Simulation summary

| Crystal | Space group | Method | Result |
|---|---|---|---|
| BiIn2TeO8 | Cmmm | r²SCAN | position of the reflectivity dip 660 nm; reflectance at the dip 13 % |
| ordered CaAuIn$_{0.5}$Al$_{1.5}$ | No. 8 | r²SCAN | unscreened free-carrier plasma energy ħω_p 4.48 eV; minimum principal-axis bare plasma energy ħω_p,min 3.93 eV; position of the lowest plasmon resonance 12.78 eV; solar energy absorption of an opaque layer 42 %; T$_{vis}$ of a 10 nm film 21 %; energy width ΔE of the hyperbolic window 0.00 eV |
| potassium lithium silver fluoride (KLiAgF$_{6}$) | No. 5 | r²SCAN | magnetic moment on the silver atom 0.38 Bohr magnetons |
| Y3Al | Immm | r²SCAN | unscreened free-carrier plasma energy ħω_p 3.03 eV; minimum principal-axis bare plasma energy ħω_p,min 2.62 eV; position of the lowest plasmon resonance 12.74 eV; solar energy absorption of an opaque layer 44 %; T$_{vis}$ of a 10 nm film 24 %; energy width ΔE of the hyperbolic window 0.00 eV |
| (C$_{4}$H$_{4}$N$_{2}$)(C$_{6}$H$_{2}$O$_{2}$F$_{4}$) | No. 2 | r2SCAN+rVV10 | elastic constant C$_{24}$ 9.0 GPa; elastic constant C$_{25}$ 2.3 GPa; elastic constant C$_{26}$ -0.7 GPa; elastic constant C$_{34}$ 12.7 GPa; elastic constant C$_{35}$ -1.1 GPa; elastic constant C$_{36}$ -1.0 GPa |
| barium palladium indium antimonide (Ba$_{2}$Pd$_{3}$InSb$_{4}$) | No. 115 | r2SCAN+rVV10 | electric field gradient V$_{zz}$ at Ba -3.44 ×10²¹ V/m²; EFG asymmetry (Ba) 0.82; magnitude of C$_{Q}$(Ba) 19.7 MHz; highest Ba NQR frequency 10.9 MHz; electric field gradient V$_{zz}$ at In -5.16 ×10²¹ V/m²; EFG asymmetry (In) 0.00 |
| MgCr2F12 | P-1 | r2SCAN+U+rVV10 | ΔE$_{f}$ -2.6 eV atom⁻¹ |
| potassium nickel oxide (K$_{4}$NiO$_{4}$) | No. 137 | r2SCAN+U shifted to the HSE06 gap | ordinary refractive index at 589 nm 2.13; refractive index for 589 nm light polarised parallel to the c-axis 2.88 |